Simulation summary

formula, symmetry, case, method, density of states within about 0.4 eV of the Fermi level [states/eV per atom]
Co7Hf4Ge6, Im-3m, "Ni-on-Co substitution (6-fold site), site fraction 1/14", r2SCAN, 0.512